Simulation summary

- reaction (MeCp)* → cyclo[C(CH2)CHCHCHCH]* + H* on Ru(0001): rev-vdW-DF2 (remark: this method missed its lab check) reaction barrier measured from the adsorbed reactant 0.21 eV
- gaseous silicon dichloride (SiCl2), Si atom (bonded to 2 Cl), isolated molecule: RPBE ΔSCF on r2SCAN+rVV10 geometries Si 2p3/2 XPS binding energy on the vacuum scale with single-line experimental calibration 109.07 eV, Si 2p3/2 core-level shift with respect to Si bound to 4 H atoms in gaseous SiH4 1.97 eV
- ThCr2Si2-type Co2ScSi2: r2SCAN + Boltzmann transport (remark: this method missed its lab check) a-axis phonon-limited resistivity at 295 K 18.7 μΩ-cm, electron-phonon resistivity at 295 K along [001] 9.01 μΩ-cm, ρ_ph,avg at 295 K (average over directions) 13.8 μΩ-cm
- Mo (110), bare, reaction [C5HF6O2]* + MoO2Cl2 → Cl* + [C5HF6O2]MoO2Cl* at a full inhibitor layer of hexafluoroacetylacetone (enol) (bound by Hhfac → C5HO2F6* + ½ H2; 2.6 per nm²), 1.54 nm² cell: rev-vdW-DF2//r2SCAN+rVV10 (remark: not checked against measurements) reaction energy from the separated reactants to the adsorbed products 0.85 eV
- gaseous GaCl(OiPr), name: chloro(isopropoxo)gallium: PBE0-D3(BJ)//ωB97X-D3(BJ) (remark: not checked against measurements; the ion is at best metastable) adiabatic IE 7.46 eV
- bare CoSi2(111), ending in a Si-Co-Si trilayer, C atom (in C4H10Ga; bonded to 3 H and C; one of 2 alike) of reacted GaEt3 (split into C4H10Ga (on Co and Si) and C2H5 (on Si)), coverage 0.91 per nm²: PBEsol ΔSCF on r2SCAN+rVV10 geometries (remark: not checked against measurements; other products may be lower) C 1s XPS chemical shift from C bound to 3 H and one C in gas-phase Ga(C2H5)3, with the work function of the surface before adsorption added -1.09 eV
- tetragonal ZrO2, Zn(i): r2SCAN with HSE06 band edges (remark: a further charge may be stable; a lower state may be missing) most positive stable charge 2 e, lower limit of the stable charge states 0.00 e
- single gas-phase pair of neutral Mg and Cu atoms, lowest electronic state found, relative to the separate atoms: scalar-relativistic r2SCAN (remark: not checked against measurements) interatomic potential energy U(r) at r = 0.15 Å 11620.6 eV, interatomic potential energy U(r) at r = 0.2 Å 6661.6 eV, interatomic potential energy U(r) at r = 0.25 Å 4253.2 eV, interatomic potential energy U(r) at r = 0.3 Å 2783.8 eV, interatomic potential energy U(r) at r = 0.35 Å 1875.7 eV, interatomic potential energy U(r) at r = 0.4 Å 1307.2 eV